Simulation summary

orthorhombic BaAsF (space group Cmcm), -1% biaxial strain in the (001) plane by DFT-PBEsol -> energy relative to the unstrained cell 1.550 meV/atom, mean in-plane stress, positive in tension -1.085 GPa
rhombohedral InKO2 (space group R-3m) by SevenNet-l3i5 (machine-learned potential) -> volume 15.1 Å³/atom